Computed values

Cu$_2$HgSiS$_2$TeSe (space group P1); DFT (r2SCAN); mean atomic volume 22.1 Å³ per atom
(001) NbPtSi surface (space group Pnma), 3.7 Å thick; DFT (PBEsol); DOS within ~0.2 eV of E$_F$ 0.803 states/eV per atom
(110) V$_4$CrMn surface (space group P4/mmm), 4.1 Å thick; DFT (PBEsol); DOS within ~0.2 eV of E$_F$ 1.658 states/eV per atom
TaWMo$_2$Se$_8$ (space group P-6m2); DFT (PBEsol); DOS within ~0.4 eV of E$_F$ 0.209 states/eV per atom